compound	space group	case	theory	remark	result
RbTl2Np3O12	R-3m	-	DFT (r2SCAN)	-	distance to the next valence band 0.60 eV
Mg4AlSn	P4/mmm	-	DFT (r2SCAN)	-	mean Bader charge (Mg) 1.45 e; mean Bader charge (Al) -2.94 e; mean Bader charge (Sn) -2.85 e
PI3	P63	-	hybrid DFT (HSE06)	-	theoretical least direct gap 2.75 eV; theoretical band gap with spin-orbit coupling 2.56 eV; theoretical least direct gap with spin-orbit coupling 2.56 eV
SrIr2GaSi	P4/nmm	-	DFT (r2SCAN)	metallic, and in good metals electrons carry most of the heat	bulk over shear modulus 2.33; longitudinal sound speed 4.68 km/s; transverse sound speed 2.44 km/s; mean sound speed 2.73 km/s; Debye temperature 310 K; minimum lattice thermal conductivity 0.77 W/(m K)
EuTl3	Pm-3m	-	DFT (r2SCAN)	-	nearest neighbours (Eu–Tl) 3.43 Å
Ac2Al3Si	Pmm2	-	DFT (r2SCAN)	-	unscreened plasma energy of free electrons 3.18 eV; least unscreened plasma energy over polarisations 2.79 eV; lowest plasmon 12.44 eV; sunlight absorbed by an opaque piece 48 %; daylight through a 10 nm film 27 %; width of hyperbolic range 0.00 eV
BaAuVTe3	P21/m	-	r2SCAN+rVV10	-	states at the Fermi level 0.36 per eV per atom
KNaN	C2/m	-	r2SCAN+rVV10	-	plasma frequency 3.16 eV; rms Fermi velocity 5.79 ×10⁵ m/s; resistivity times mean free path 32.1 ×10⁻¹⁶ Ω m²; lowest plasma frequency 0.93 eV; highest plasma frequency 3.85 eV; resistivity times mean free path along best axis 20.6 ×10⁻¹⁶ Ω m²
Ir3Zn	I4/mmm	193Ir Mössbauer parameters	DFT (r2SCAN)	-	mean isomer shift against Ir metal -0.08 mm/s
KSr2SbBr8	P2/m	-	r2SCAN+rVV10	-	nearest neighbours (Sb–Br) 2.80 Å; nearest neighbours (Sr–Br) 2.98 Å; nearest neighbours (K–Br) 3.10 Å
Am(HF)(BF4)2F	P21/m	-	DFT (r2SCAN)	-	mean electron mass 17.00 electron masses
YNi2Te3	P21/m	-	DFT (r2SCAN)	-	interband ε2 (3 eV) 6.5; interband ε2 (5 eV) 6.0